DFT results

| compound | symmetry | system | functional | net atomic charge of Be from Bader analysis, defect charge state 0 [e] | net atomic charge of Be from Bader analysis, defect charge state -1 [e] | net atomic charge of Be from Bader analysis, defect charge state -2 [e] |
|---|---|---|---|---|---|---|
| 2H-MoSe₂ | P6₃/mmc | point defect Be_Mo | r2SCAN+rVV10 | 1.63 | 1.63 | 1.63 |